First-principles data

Within r2SCAN, MnAlBSnO6 (R3) is found to have a magnetic moment per atom of 0.50 μB per atom. Ag1 Au4 Eu2 Sn3 (P-4m2) was studied in PBEsol+U, where its magnetic moment per atom equals 1.41 μB per atom. Au2 Si2 U1 (P4/nmm) was studied in PBEsol (remark: not the ground state), where its magnetic moment per atom equals 0.51 μB per atom. Co4 Ni3 Pd2 Pt1 (P4mm) (at p = 10 GPa) was studied in v2-sregTM, where its magnetic moment per atom equals 1.00 μB per atom. Within r2SCAN+D3(BJ), Nb2 S5 Se3 V2 (Pm) (ferromagnetic order) is found to have a magnetic moment per atom of 0.25 μB per atom. Ag2 Cu1 Fe1 O8 P2 (P-4) was studied in r2SCAN, where its magnetic moment per atom equals 0.36 μB per atom. Within HSE06, Ni3 Pd8 Pt1 (P1) ([100] axis strained uniaxially by +1.6%) is found to have a magnetic moment per atom of 0.53 μB per atom. Cu2 Mn1 S3 Se1 Si1 (Cm) was studied in revTPSS, where its magnetic moment per atom equals 0.62 μB per atom. Within HSE03, Co1 Pt5 (Amm2) is found to have a magnetic moment per atom of 0.65 μB per atom. Within r2SCAN, Al5 Fe2 Ta1 Ti1 (Cm) is found to have a magnetic moment per atom of 0.30 μB per atom. Within HSEsol, Bi1 Ga1 Ni2 O6 (R3) ((11-20) plane strained biaxially by -2.4%) (remark: doubtful: the cell isn't fully relaxed) is found to have a magnetic moment per atom of 0.20 μB per atom. Within PBEsol, Fe5 Zn1 (Cmmm) is found to have a magnetic moment per atom of 1.85 μB per atom. Ge1 In1 Pu2 (P4/mmm) was studied in LDA (remark: not the ground state), where its magnetic moment per atom equals 0.00 μB per atom. Within r2SCAN, Co1 Fe2 Mn1 Ni1 (Fmm2) ([010] axis strained uniaxially by +1%) is found to have a magnetic moment per atom of 1.75 μB per atom. Within AM05, Ni5 Pt3 (P4/mmm) is found to have a magnetic moment per atom of 0.52 μB per atom. Within r2SCAN, Fe7 Rh1 (Fm-3m) (cell parameters taken from RhNi7) is found to have a magnetic moment per atom of 2.48 μB per atom. Au3 Mn1 (Pm-3m) was studied in revTPSS (remark: not the ground state), where its magnetic moment per atom equals 1.12 μB per atom. Within TPSS, Co2 Fe1 N1 Pt1 (P4/mmm) (+2% biaxial strain parallel to (001), zero out-of-plane strain) is found to have a magnetic moment per atom of 1.28 μB per atom. Se4 Te2 V2 Zr1 (P3m1) (ferromagnetic order) was studied in rev-vdW-DF2, where its magnetic moment per atom equals 0.24 μB per atom. Within PBEsol, C5 Cr1 Si2 Ti2 (P3m1) is found to have a magnetic moment per atom of 0.20 μB per atom. Within PBEsol, Cu3 Pd3 V2 (Fmmm) is found to have a magnetic moment per atom of 0.65 μB per atom. Hf1 O6 Ta1 V2 (R3) was studied in PBEsol (remark: not the ground state; doubtful: it relaxed to a cell whose proportions differ from the given one's by over 8%), where its magnetic moment per atom equals 0.39 μB per atom. Within PBEsol, Fe1 Nb2 Ta3 (Cmmm) (ferromagnetic order) is found to have a magnetic moment per atom of 0.03 μB per atom. Ag1 Br6 Cu1 Ir1 (R3) ((0001) plane strained biaxially by +2.4%) was studied in r2SCAN+D3(BJ)-ATM (remark: doubtful: the smearing may have much effect on the result), where its magnetic moment per atom equals 0.11 μB per atom.